| Crystal | System | Method | Remark | ¹⁷O quadrupolar coupling constant C_Q [MHz] |
|---|---|---|---|---|
| amorphous-phase InGaZnO4 | O atom (bonded to 1 In, 1 Ga and 1 Zn; 1.76 Å from the defect) at interstitial H (charge +1; as a hydroxyl; nearest metals Ga at 2.5 Å, Zn at 2.5 Å, Zn at 2.5 Å, Zn at 2.6 Å and Ga at 3.0 Å) | HSE06 on r2SCAN geometries | such values missed their lab check; a learned potential made the glass | -3.43 |